Q: What does r2SCAN give for Sn2ZnSr2OS6 in P-42_1m?
A: The atomization energy per atom is 4.09 eV atom⁻¹.

As measured, Ga2Se3 (phase not stated) has a cohesive energy of 3.37 eV per atom (heats of formation).
Q: What does r2SCAN+rVV10 give for β-Ga2Se3 in Cc?
A: The atomization energy per atom is 3.53 eV atom⁻¹.

Q: What does r2SCAN give for H-phase AlTi2N?
A: The atomization energy per atom is 5.72 eV atom⁻¹.

Measurements on BaO (Fm-3m) find a cohesive energy of 5.09 eV per atom.
Q: What does r2SCAN give for rock-salt BaO in Fm-3m?
A: The atomization energy per atom is 5.20 eV atom⁻¹.

Q: What does r2SCAN give for KInTe2O6 in Pnma?
A: The atomization energy per atom is 3.98 eV atom⁻¹.

In experiments on ReCl3 (R-3m), the cohesive energy is 3.65 eV per atom (heats of formation).
Q: What does r2SCAN give for ReCl3 in R-3m?
A: The atomization energy per atom is 3.68 eV atom⁻¹.

In experiments on GaCuTe2 (I-42d), the cohesive energy is 3.239 eV per atom (heat of atomization).
Q: What does r2SCAN give for chalcopyrite GaCuTe2 in I-42d?
A: The atomization energy per atom is 3.16 eV atom⁻¹.

Task: estimate the r2SCAN+rVV10 result for tetragonal Ta5Si3.
Answer: atomization energy per atom 7.70 eV atom⁻¹

Task: estimate the r2SCAN result for akermanite MgCa2Si2O7.
Answer: atomization energy per atom 6.13 eV atom⁻¹

Q: What does r2SCAN give for L12 Pt3Y in Pm-3m?
A: The atomization energy per atom is 6.35 eV atom⁻¹.

Task: estimate the r2SCAN result for CsCl-type MgY.
Answer: atomization energy per atom 3.04 eV atom⁻¹

Q: What does r2SCAN give for V3BiPb3O12 in Cc?
A: The atomization energy per atom is 5.18 eV atom⁻¹.